First-principles data

With DFT-r2SCAN, we obtain for the C54 TiSi₂(001)/bcc Ta(110) coincidence interface with W at a substitutional Si site (1 solute atom per 1.18 nm², 6:15 surface cell match, 10.7° rotation, Ta strained by 1.6% and 0.2%, a < b < c setting) (remark: not checked against measurements; an idealized interface, with no sites tried inside the Ta; the conductor would break within itself first) an E_seg^FS from substitutional bulk TiSi₂ to the Ta fracture surface (negative = favorable) of 0.04 eV.
With DFT-HSE06, we obtain for a threefold-coordinated As with a dangling bond (bonded to one Al, one Ga and one In) near the interface of Al₂O₃ on As-terminated (001) In₀.₅Ga₀.₅As (1.1 Å into the In0.5Ga0.5As from interface 1, the upper As-terminated (001) face of In0.5Ga0.5As against Al2O3, total charge 0, reaction: As-H + H2O → As-OH + H2) (remark: one path at one site in one model; an end point may not be fully relaxed; may include a change elsewhere in the stack; the path dips below its end; not checked against measurements) an energy of reaction (final minus initial state) of 1.21 eV.
Calculations on a defect pair of a lanthanum atom occupying a zirconium lattice site and a vacancy on the oxygen sublattice in monoclinic ZrO₂ (#14) (charge state +2, total spin 1/2, O site with CN = 3 (avg. O–Zr 2.09 Å), point group ≈ C1) with PBEsol on HSE06 geometries yield a total spin population on the La atoms of 0.00 electrons, a total spin population on the O atoms of 1.04 electrons and a total spin population on the Zr atoms of -0.04 electrons.
Calculations on ZrO₂:Ga (Pca2₁, 6.25% cation-site substitution, 1.56% of O sites vacant for charge balance) (film constrained in plane to the (001) net of the polar phase, biaxially strained by 0%, own lowest-energy orientation, alloy modeled by one Zr₃₀Ga₂O₆₃ SQS) with HSE06 on r²SCAN+rVV10 geometries (remark: not checked against measurements) yield an energy of the highest filled state with respect to the polar Pca2_1 film's, with the anions as the alignment reference of 0.00 eV and an anion-aligned conduction band edge, with the polar Pca21 film's conduction band edge as zero of 0.00 eV.
With rev-vdW-DF2//r²SCAN+rVV10, we obtain for hexagonal La₂O₃(0001) dosed from the pristine state to 1.7 adsorbed HF per nm² (cell area 1.20 nm²) (remark: a rebuilt layer, which a real surface needn't reach) a modification-induced vacuum level shift, measured against the potential deep inside the slab of -0.09 eV.
With binary-encounter-Bethe (BEB) theory on G0W0 levels//ωB97X-D3(BJ), we obtain for gaseous GeCl4(NHMe2) (name: tetrachloro(dimethylamine)germanium) (remark: this method missed its lab check) a maximum total electron-impact ionization cross section of 25.5 Å².
Calculations on migration of Co atoms through the bulk iridium lattice with DFT-PBEsol (remark: the same calculation in r2SCAN missed its lab check) yield a total activation energy for diffusion of 4.36 eV.
With LAK on r²SCAN geometries, we obtain for an H atom (neighbours Ga at 1.63 Å (which has 4 O), In at 2.03 Å (4 O); nearest O at 2.55 and 2.55 Å) at an O vacancy holding one H (charge 0; as H on metal; the missing O was bonded to 1 In and 2 Ga; nearest metals Ga at 1.8 Å, In at 2.2 Å, Ga at 2.3 Å, Ga at 3.3 Å and Ga at 3.7 Å) in amorphous In-Ga mixed oxide with a molar In-to-Ga ratio of 1:2 (remark: not checked against measurements; a learned potential made the glass; this form is never the stable one in HSE06) a ¹H a_iso of 18.7 MHz, a principal value of A(¹H) with the smallest magnitude of 16.3 MHz, a ¹H hyperfine interaction along the principal axis of second-strongest coupling of 17.3 MHz and a strongest principal hyperfine coupling to the hydrogen-1 nucleus of 22.7 MHz.